{"compound": "IrAg2CuAl4", "space_group": "P3m1", "system": "+1.6% uniaxial strain along [11-20], other dimensions held", "method": "PET-MAD-S 1.6 (machine-learned potential)", "lowest zone-centre optic mode frequency (negative when imaginary) [cm-1]": 40.30}
{"compound": "AlB3As4", "space_group": "R3m", "system": "at 16 GPa", "method": "MACE-MPA-0 (machine-learned potential)", "lowest zone-centre optic mode frequency (negative when imaginary) [cm-1]": 63.13}
{"compound": "CsKSbF6", "space_group": "P3m1", "system": "on the lattice of CsKBiF6", "method": "DFT-PBEsol", "lowest zone-centre optic mode frequency (negative when imaginary) [cm-1]": 12.42}
{"compound": "Fe3Al2Ge", "space_group": "P-3m1", "system": "on the lattice of Fe3Al2Si", "method": "DFT-PBEsol", "lowest zone-centre optic mode frequency (negative when imaginary) [cm-1]": 194.2}
{"compound": "iron disilicide", "space_group": "P4_2/mnm", "system": "on the lattice of FeGe2", "method": "DFT-r2SCAN", "lowest zone-centre optic mode frequency (negative when imaginary) [cm-1]": 153.9}
{"compound": "Ru2AlSi", "space_group": "Fm-3m", "system": "+1% uniaxial strain along [110]", "method": "DFT-HSE06", "lowest zone-centre optic mode frequency (negative when imaginary) [cm-1]": 211.1}
{"compound": "calcium thioaluminate", "space_group": "R-3m", "system": "+3% shear strain between [1-100] and [0001]", "method": "PBEsol+D3(BJ)", "lowest zone-centre optic mode frequency (negative when imaginary) [cm-1]": 41.82}
{"compound": "Ca4N2ClI", "space_group": "R-3m", "method": "SevenNet-l3i5 (machine-learned potential)", "lowest zone-centre optic mode frequency (negative when imaginary) [cm-1]": 53.73}
{"compound": "SrPb5S6", "space_group": "C2/m", "system": "at 1.5 GPa", "method": "PET-OMAD-S (machine-learned potential)", "lowest zone-centre optic mode frequency (negative when imaginary) [cm-1]": 48.86}
{"compound": "Be5NbO6", "space_group": "C2/m", "method": "DFT-PBEsol", "lowest zone-centre optic mode frequency (negative when imaginary) [cm-1]": -384.9}
{"compound": "Ru7Rh2", "space_group": "P-31m", "method": "DFT-PBEsol", "lowest zone-centre optic mode frequency (negative when imaginary) [cm-1]": 121.3, "basal-plane ρe-ph at 300 K [micro-ohm cm]": 12.16, "c-axis electron-phonon resistivity at 300 K [micro-ohm cm]": 14.70, "e-ph coupling constant": 0.637, "mean free path of electrons at 300 K [nm]": 4.939}
{"compound": "cubic scandium nitride", "system": "+4.5% uniaxial strain along [111]", "method": "DFT (LDA)", "lowest zone-centre optic mode frequency (negative when imaginary) [cm-1]": 279.2}
{"compound": "TaW3Mo4", "space_group": "Pmmm", "system": "-0.75% biaxial strain in the (100) plane", "method": "DFT-PBEsol", "lowest zone-centre optic mode frequency (negative when imaginary) [cm-1]": 100.9}
{"compound": "KLiGeCl6", "space_group": "F-43m", "method": "DFT-HSE06", "lowest zone-centre optic mode frequency (negative when imaginary) [cm-1]": -181.1}
{"compound": "ZrIrCuIn", "space_group": "F-43m", "method": "optB88-vdW", "lowest zone-centre optic mode frequency (negative when imaginary) [cm-1]": 95.64}
{"compound": "Zn4S2SeTe", "space_group": "Pm", "system": "-1.6% uniaxial strain along [100]", "method": "DFT-r2SCAN", "lowest zone-centre optic mode frequency (negative when imaginary) [cm-1]": 48.35, "mean electronic dielectric constant ε∞": 6.255, "direction-averaged n(0)": 2.501}
{"compound": "IrAl5", "space_group": "Pmmm", "system": "+2.4% biaxial strain in the (010) plane, other dimensions held", "method": "PET-OMAD-S (machine-learned potential)", "lowest zone-centre optic mode frequency (negative when imaginary) [cm-1]": 96.79}
{"compound": "SrMg2InSn", "space_group": "I4mm", "system": "+1.8% shear strain between [110] and [001]", "method": "PET-OMAD-S (machine-learned potential)", "lowest zone-centre optic mode frequency (negative when imaginary) [cm-1]": 64.49}
{"compound": "MgHg2Zn3S6", "space_group": "P3m1", "method": "DFT-r2SCAN", "lowest zone-centre optic mode frequency (negative when imaginary) [cm-1]": 20.46, "lattice thermal conductivity at 300 K, averaged over x, y and z [W/(m K)]": 2.480, "basal-plane (⊥ c) lattice thermal conductivity at T = 300 K [W/(m K)]": 3.221, "average lattice thermal conductivity of the isotopically pure crystal at 300 K [W/(m K)]": 2.548}
{"compound": "Cd3SnS3Te", "space_group": "R3m", "method": "DFT-HSE06", "lowest zone-centre optic mode frequency (negative when imaginary) [cm-1]": 50.72}
{"compound": "Ti2Zr4N3", "space_group": "Cm", "method": "PET-OMAD-S (machine-learned potential)", "lowest zone-centre optic mode frequency (negative when imaginary) [cm-1]": 141.1}
{"compound": "SiGe", "space_group": "P3m1", "system": "+1.5% biaxial strain in the (0001) plane", "method": "PET-MAD-S 1.6 (machine-learned potential)", "lowest zone-centre optic mode frequency (negative when imaginary) [cm-1]": 57.13}
{"compound": "Li2H6PtO6", "space_group": "P-3", "system": "-0.75% biaxial strain in the (0001) plane", "method": "rVV10", "lowest zone-centre optic mode frequency (negative when imaginary) [cm-1]": 166.6}
{"compound": "ScIn2GaN4", "space_group": "C2/m", "system": "+3% biaxial strain in the (010) plane, other dimensions held", "method": "DFT-r2SCAN", "lowest zone-centre optic mode frequency (negative when imaginary) [cm-1]": -107.1}